DFT results

hybrid DFT (HSE06) run on CrPd6Zn (Pmmm), Au_Zn center, 1/4 substitution finished: density of states within about 0.4 eV of the Fermi level = 0.538 states/eV per atom, spin polarisation near the Fermi level = -28.46 %, net spin moment of the cell = 3.408 μB, largest spin moment on one atom = 3.577 μB